First-principles data

crystal	symmetry	case	method	remark	magnetic moment [μB per atom]	experiment
TiFeCl6	R3	-	r2SCAN+rVV10	-	0.50	-
Fe6AgGe4	R-3m	-	PBE	-	0.00	-
Pb2FeTaO6	P4/mmm	+2.4% biaxial strain in the (001) plane	LDA	not the ground state	0.33	-
Pb2ZnReO6	Fm-3m	on the lattice of Ba2ZnReO6	PBEsol	-	0.00	-
HfMn6Sn6	P6/mmm	+1.5% biaxial strain in the (0001) plane	WC	-	1.02	-
InFeO3	P63/mmc	+3.6% shear strain between [0001] and [11-20]	SCAN	-	0.96	-
KNaNiF4	Fmm2	+2% biaxial strain in the (110) plane, other dimensions held	PBE	-	0.00	-
Pb2RuGeO6	I4/m	-	RPBE	-	0.20	-
CoNi	Pm-3m	-	LDA (VWN)	-	1.11	Co0.5Ni0.5 (alloy, fcc, Fm-3m): saturation moment per atom = 1.173 μB (298 K)
Ni5Au2	C2/m	-3% biaxial strain in the (001) plane	PBEsol	-	0.39	-
AgCrS2	R3m	-1.5% uniaxial strain along [1-100]	PBEsol	-	0.75	-
NaOsCa2O6	Fm-3m	-	rVV10	-	0.05	-